Calculated properties

When Ba2YTiO6 (Fm-3m) is calculated with DFT-r2SCAN, the on-site magnetic moment m_Ti is -0.04 μB and the on-site magnetic moment m_O is 0.17 μB. When triclinic C20H8CoN6S8 (P-1) is calculated with r2SCAN+rVV10, the on-site magnetic moment m_Co is 1.03 μB. We ran DFT-r2SCAN on monoclinic KNaRhO3 (C2/m) and found that its on-site magnetic moment m_Rh is 0.49 μB. When tetragonal Ta4Mo3Cr (P4/mmm) is calculated with DFT-r2SCAN, the on-site magnetic moment m_Cr is 1.05 μB.